First-principles data

## bare (110) face of GaAs, O atom (bonded to Ru, and to As and Ga of the surface) of intact adsorbed RuO4, coverage 0.74 per nm²
r2SCAN+rVV10 results
remark: partly dissociated, with a bond stretched by over 18%; a bond of the surface opens
length of the O–Ru bond: 2.01 Å
r(O_ads–As_surf): 1.87 Å
r(O_ads–Ga_surf): 1.96 Å
height above the topmost non-hydrogen atom of the adsorbate-free surface: 0.6 Å